Computed values

1. Fe-Mn-Ni compound Fe₁₂Mn₃Ni (Pm3̄m, #221): DFT (r2SCAN) atomic volume 12.3 Å³/atom
2. rubidium manganese chloride (Rb₂MnCl₆) (Fm3̄m, #225), noncoplanar tetrahedral spin state: DFT (PBEsol) magnetic moment 0.00 μ_B/atom
3. Cu₄S₆SeTe (P1, #1): DFT (r2SCAN) lowest photon energy hν with α ≥ 10 μm⁻¹ 1.359 eV, spectral reflectance at 589 nm 39.99 %, RI at 589 nm 3.793, absorption index k at 589 nm 1.520, RI at 193 nm 2.078, absorption index k at 193 nm 1.737
4. HfSe₂Te₂Zr (P2/m, #10): rVV10 incompressibility 30 GPa
5. barium tantalum sulfide (BaTa₂S₆) (C2/m, #12), +2% (100) biaxial strain, out-of-plane dimension fixed: hybrid DFT (HSE06) (remark: doubtful) harmonic mean of the directional hole effective masses 0.650 m₀
6. Ta-W-Ir compound TaW₃Ir₂ (Cmmm, #65): DFT (PBEsol) (remark: doubtful: it relaxed to a cell whose proportions differ from the given one's by over 8%) E_f -0.19 eV/atom
7. TlPbI3 (Cmcm): DFT (r2SCAN) conduction-band effective mass 0.37 m₀
8. HfNbSe₂Te₂ (P3m1, #156): r2SCAN+rVV10 DOS near EF (about ±0.2 eV) 0.517 states/eV per atom
9. In6AlP3As4 (R3m), at 1 GPa: DFT (PBEsol) atomic volume 20.7 Å³/atom
10. gold zinc iodide (AuZnI₃) (C2/m, #12): evGW0@r2SCAN (remark: doubtful: the cell's symmetry or starting geometry may have kept it from a lower structure) calculated minimum vertical band gap 2.158 eV, optical transition energy (median) 6.571 eV
11. HfS₇SeSn₃ (R3m, #160), biaxial ε∥ = -1.6%, (0001) plane: M06-2X calculated minimum vertical band gap 4.021 eV
12. rubidium lithium chromium iodide (Rb₂LiCrI₆) (P3̄m1, #164), biaxial ε∥ = -1.5%, (0001) plane: AM05 magnetic moment 0.30 μ_B/atom